When V2RhIr (Amm2) is calculated with r²SCAN, the ρ is 12.20 g/cm^3, the energy relative to competing phases is -2 meV per atom, the crystal binding energy relative to isolated atoms is 6.01 eV per atom and the electronic DOS g(EF) is 0.39 per eV per atom.
When NaCl-type indium(II) selenide is calculated with r²SCAN, the magnetization M is 0.00 μ_B/atom.
When the LiNiIn2 (110) surface (Fm-3m) (NM calculation) is calculated with r²SCAN+rVV10, the specific surface energy is 0.95 J m⁻².
When STF-framework SiGeO4 at a temperature of 320 K and a pressure of 2 bar (5% Cl2/N2 mixture, pressure swing down to 0.02 bar) is calculated with VASP (rev-vdW-DF2), the delta loading is 0.293 mmol/g.
We ran r²SCAN on zinc-blende scandium(III) nitride and found that its ΔHf is -1.83 eV per atom. Experiment gives ScN (Fm-3m) a formation enthalpy of -67.5 kcal/mol.
We ran r²SCAN+rVV10 on Sc2O2Se (P-3m1) and found that its magnetization M is 0.00 μ_B/atom.
When In knocked out of InP at −2.5% strain is calculated with PBEsol Born-Oppenheimer dynamics, the displacement energy Ed is 11.0 eV.
We ran r²SCAN+rVV10 on barium imide (I4mm) and found that its ρ is 4.92 g/cm^3, its energy relative to competing phases is -85 meV per atom and its crystal binding energy relative to isolated atoms is 3.91 eV per atom.
When Eu2BeSiF2 (R3m) is calculated with HSE, the calculated bandgap is 0.00 eV.
When AcPdCu4 (Cmmm) is calculated with r²SCAN, the magnetization M is 0.00 μ_B/atom.
When Rb2Li3GaO4 (Ibam) is calculated with r²SCAN, the magnetization M is 0.00 μ_B/atom.
We ran r²SCAN+rVV10 on the CaHgO2 (01-12) surface (R-3m) and found that its E_vac − E_VBM is 5.43 eV.